Simulation summary

| Crystal | Symmetry | Case | Method | Remark | Result |
|---|---|---|---|---|---|
| AgInSb | Ima2 | - | HSE06 | - | N(E) within ~0.2 eV of EF 0.369 states/eV per atom |
| Cu₃In₂ | P-3m1 | in the unit cell of Ag₃In₂ | r2SCAN | - | N(E) within ~0.2 eV of EF 0.291 states/eV per atom; direction-averaged ωp 6.006 eV; intraband plasma frequency ωp (E ∥ ab) 6.214 eV; Drude plasma energy ħω_p along the c axis 5.566 eV; ρ0λ averaged over transport directions 14.25 10⁻¹⁶ Ω m²; product of resistivity and electron mean free path in the ab plane 13.33 10⁻¹⁶ Ω m² |
| Mo₂AuC | R3m | - | HSE06 | - | N(E) within ~0.2 eV of EF 0.615 states/eV per atom; average electron speed at the Fermi level 3.682 10⁵ m/s |
| Lu2InSn3O6 | C2/m | -2% biaxial strain in the (010) plane | HSEsol+SOC | - | mean atomic volume 15.6 Å³/atom |
| In | Cmcm | - | rSCAN | doubtful | average electron speed at the Fermi level 13.64 10⁵ m/s |
| HfPd2Te6 | R-3 | - | WC | - | N(E) within ~0.4 eV of EF 0.550 states/eV per atom |
| SiBr4 | I-43m | - | HSE06+D3 | - | theoretical minimum direct energy gap 5.622 eV |
| Fr₂BaSrF₆ | Fm-3m | (111) in-plane biaxial strain of +2% | HISS | - | theoretical minimum direct energy gap 8.364 eV; E_strained − E_unstrained 2.685 meV/atom; mean in-plane stress (negative in compression) 0.915 GPa |
| Be₂CdHgSe₄ | I-4 | - | TASK | - | reciprocal of the direction-averaged inverse hole effective mass 0.457 m_e |
| CaAg | Cmcm | - | r²SCAN-L | - | theoretical energy gap 0.00 eV |
| CsTlPdS₂ | Cm | - | MACE-MPA-0 (machine-learned potential) | - | highest phonon frequency at q = 0 for the cell used in the calculation 309.5 cm^-1 |
| MgS | F-43m | - | LDA | - | theoretical energy gap 3.10 eV |
| Pd₅SiP | P4/mmm | - | BLYP | - | mean atomic volume 15.9 Å³/atom |
| fluorite-type PtAl₂ | - | shear strain of +2.25% between the [001] and [110] directions | PET-MAD-S 1.6 (machine-learned potential) | - | E_strained − E_unstrained 1.114 meV/atom; τ 0.848 GPa |
| CdRh₂In | R-3m | in the unit cell of MnRh₂In | r²SCAN+rVV10 | - | N(E) within ~0.4 eV of EF 0.320 states/eV per atom |
| NbZr₃C₄ | Pmmm | - | SCAN | - | N(E) within ~0.2 eV of EF 0.212 states/eV per atom |